Task: estimate the r2SCAN result for Mg6Rh5Ag (Cmmm).
Answer: plasma frequency 5.15 eV, rms Fermi velocity 6.17 ×10⁵ m/s, resistivity times mean free path 12.4 ×10⁻¹⁶ Ω m², lowest plasma frequency 4.70 eV, highest plasma frequency 5.48 eV and resistivity times mean free path along best axis 11.2 ×10⁻¹⁶ Ω m²

Task: estimate the r2SCAN result for Ti2CrNiIr2Al2 (P-4m2).
Answer: plasma frequency 2.69 eV, rms Fermi velocity 2.83 ×10⁵ m/s, resistivity times mean free path 20.4 ×10⁻¹⁶ Ω m², lowest plasma frequency 2.61 eV, highest plasma frequency 2.84 eV and resistivity times mean free path along best axis 18.4 ×10⁻¹⁶ Ω m²